Simulation summary

When a single Pt adatom on Pt(100) is calculated with r2SCAN+rVV10, the shortest distance to an Pt atom at the most stable adsorption site is 2.59 Å, the adatom height at the lowest-energy site, relative to the outermost atom of the clean surface is 1.61 Å, the q_Bader at the most stable adsorption site is -0.06 e and the abs(ms) of the adatom from Hirshfeld partitioning, lowest-energy adsorption site is 0.00 μB. When a single Ru adatom on one layer of pseudomorphic Pt on Ru(0001) is calculated with r2SCAN+rVV10 (remark: the added element's arrangement is assumed), the shortest distance to an Pt atom at the most stable adsorption site is 2.54 Å, the adatom height at the lowest-energy site, relative to the outermost atom of the clean surface is 1.98 Å, the q_Bader at the most stable adsorption site is 0.52 e, the abs(ms) of the adatom from Hirshfeld partitioning, lowest-energy adsorption site is 3.01 μB and the ΔE_hcp-fcc is -0.035 eV. We ran r2SCAN+rVV10 on a single Ir adatom on a pseudomorphic Pt bilayer on Ir(111) (remark: functionals disagree on its spin; the added element's arrangement is assumed) and found that its shortest distance to an Pt atom at the most stable adsorption site is 2.50 Å, its adatom height at the lowest-energy site, relative to the outermost atom of the clean surface is 1.94 Å, its q_Bader at the most stable adsorption site is 0.17 e, its abs(ms) of the adatom from Hirshfeld partitioning, lowest-energy adsorption site is 1.70 μB and its ΔE_hcp-fcc is 0.103 eV. When a single W adatom on one layer of pseudomorphic Pt on W(110) is calculated with r2SCAN+rVV10 (remark: the added element's arrangement is assumed), the shortest distance to an Pt atom at the most stable adsorption site is 2.40 Å, the adatom height at the lowest-energy site, relative to the outermost atom of the clean surface is 1.55 Å, the q_Bader at the most stable adsorption site is 0.88 e and the abs(ms) of the adatom from Hirshfeld partitioning, lowest-energy adsorption site is 1.00 μB. When an isolated Mo adatom on Cu(100) with 25% Pt in the top layer is calculated with r2SCAN+rVV10 (remark: functionals disagree on its spin; the added element's arrangement is assumed), the shortest distance to an Pt atom at the most stable adsorption site is 2.56 Å, the adatom height at the lowest-energy site, relative to the outermost atom of the clean surface is 1.86 Å, the q_Bader at the most stable adsorption site is 0.53 e and the abs(ms) of the adatom from Hirshfeld partitioning, lowest-energy adsorption site is 3.72 μB.